r2SCAN run on Sc6BiS4 (space group Cmcm) finished: modulus of rigidity = 43.2 GPa, elastic modulus = 112 GPa, negative ratio of transverse to axial strain = 0.30, crystallographic density Dx = 4.65 g/cm3, incompressibility K = 91.0 GPa, universal elastic anisotropy (AU) = 0.47
r2SCAN run on Sr5PtAu (space group P21/m) finished: modulus of rigidity = 10.0 GPa, elastic modulus = 25.7 GPa, negative ratio of transverse to axial strain = 0.29, crystallographic density Dx = 5.04 g/cm3, incompressibility K = 19.6 GPa, universal elastic anisotropy (AU) = 1.2